Calculated properties

- InAlS₃ (#194): AM05 conduction-band effective mass 0.15 m₀
- MgSn₃O₄ (#99): PBE+D3(BJ) conduction-band effective mass 0.43 m₀
- rock-salt SrSe (Fm-3m), +1.2% uniaxial strain along [001]: GLLB-SC (remark: doubtful) conduction-band effective mass 0.41 m₀
- cubic gallium nitride, +3% (110) biaxial strain, out-of-plane dimension fixed: PBEsol conduction-band effective mass 0.13 m₀ [experiment: unstrained GaN (zincblende, F-43m): electron mass 0.15 m_e]
- ordered Hf₀.₂₅Zr₀.₇₅O₂ (#38): PBE conduction-band effective mass 0.86 m₀
- tetragonal PbTiO3 (P4mm): r2SCAN (remark: doubtful) conduction-band effective mass 0.94 m₀
- ordered Mg₀.₇₅Zn₀.₂₅S (#12): LAK conduction-band effective mass 0.37 m₀
- ordered MgSn₀.₅Ge₀.₅O₃ (#146): PBE conduction-band effective mass 0.28 m₀
- MgCd₂SnO₄ (#38), -2% axial strain in the [010] direction: optB86b-vdW conduction-band effective mass 0.32 m₀
- ordered Na₀.₅Li₀.₅BaBi (#189): PBEsol conduction-band effective mass 0.07 m₀
- Ge₂SiN₄ (#9), -4.5% biaxial strain parallel to (010): PBEsol conduction-band effective mass 0.34 m₀
- MgZn₃HfO₆ (#160): PBE conduction-band effective mass 0.33 m₀
- ordered Mg₀.₂Zn₀.₈O (#119): PBEsol conduction-band effective mass 0.18 m₀
- ScGe2SbSe5 (P3m1): LDA conduction-band effective mass 0.58 m₀
- cubic SrZrO3 (Pm-3m), at 7.5 GPa: PBE conduction-band effective mass 0.49 m₀
- Y₃GeN₃O₂ (#42), +1.5% biaxial strain parallel to (001): r2SCAN (remark: doubtful) conduction-band effective mass 0.71 m₀
- Si2N2O (Cmc21), -2% uniaxial strain along [100]: PBE conduction-band effective mass 0.46 m₀
- zirconium dioxide (#12): LAK conduction-band effective mass 2.33 m₀
- ordered Cd₀.₅Hg₀.₂₅Zn₀.₂₅S (#156), -0.8% biaxial strain parallel to (0001): PBE conduction-band effective mass 0.10 m₀
- ScIn₂GaO₆ (#148), ordered, space group R3̄, 100% unlike pairs: PBE conduction-band effective mass 0.25 m₀
- GaAlBN3 (P3m1), at 7.5 GPa: mBJ conduction-band effective mass 0.44 m₀
- Hf₃Si₃N₈ (#6): PBEsol conduction-band effective mass 0.65 m₀
- In3GaScN5 (R3m): PBE conduction-band effective mass 0.09 m₀
- indium phosphide: LDA conduction-band effective mass 0.03 m₀ [experiment: electron mass 0.075 m_e (band edge)]
- SiMoN2Cl4 (Amm2): rev-vdW-DF2 conduction-band effective mass 1.22 m₀
- Al₃PAs₂ (#156): PBE conduction-band effective mass 0.33 m₀
- Ba₃HfTi₂O₉ (#38), +2% axial strain in the [001] direction: PBEsol conduction-band effective mass 0.85 m₀
- Mg₂TiSiO₆ (#146): LDA conduction-band effective mass 2.04 m₀
- ordered Ge₀.₀₆₂₅Si₀.₉₃₇₅ (#38), -0.8% biaxial strain parallel to (010): PBEsol conduction-band effective mass 0.26 m₀
- Pb₂SrF₆ (#139): r2SCAN+rVV10 conduction-band effective mass 1.60 m₀
- ordered In₀.₅Ga₁.₅O₃ (#8), +2.4% uniaxial deformation along [001], cell otherwise fixed: PBE (remark: doubtful: the differences between the cells may be largely numerical noise or rounding) conduction-band effective mass 0.19 m₀
- ordered Hf₀.₂₅Zr₀.₅Ti₀.₂₅O₂ (#82): revTPSS conduction-band effective mass 2.74 m₀